formula, space group, system, lab value, functional, remark, result
MgMoAu2, P4/mmm, keeping the MgMoIr2 lattice, -, BLYP, -, average DOS within approximately ±0.2 eV of the Fermi level 0.428 states/eV per atom; mean carrier speed at the Fermi energy 5.620 10⁵ m/s
Na2ZnSiS2Se2, Fmm2, -, -, PET-OMAD-S (machine-learned potential), without LO-TO splitting, ω_max(Γ) 485 cm⁻¹
Cu3Al2, I4/mmm, -, Cu3Al2 (δ): density 6.25 g/cm³, DFT (r2SCAN), -, calculated density 6.472 g/cm3; average distance from each atom to its closest neighbor 2.528 Å; a-axis lattice constant 3.010 Å; cell parameter along the c axis 13.85 Å; average of the 14 shortest interatomic distances from the Cu site 2.703 Å
Hf3SeS, Cmcm, -, -, DFT (r2SCAN), without LO-TO splitting, ω_max(Γ) 288 cm⁻¹